First-principles data

LiOsSb2O6 (space group R3) | SevenNet-0 (machine-learned potential) (remark: without LO-TO splitting) | top optical phonon: 610 cm⁻¹
Hf3TaAl2C2 (space group P3m1) | HSE06 | calculated band gap: 0.00 eV